Calculated properties

According to BEEF-vdW on rev-vdW-DF2 geometries, an ordered monolayer of the phosphonic acid C11H23O3P (R-PO(OH)2 → RPO3H* + ½ H2, R = undec-10-enyl) on bare (111)-oriented copper surface (remark: this kind of calculation missed its lab check) has a surface density that minimises the energy per adsorbed molecule (3.64, 4.55 and 5.21 compared) of 4.55 molecules/nm².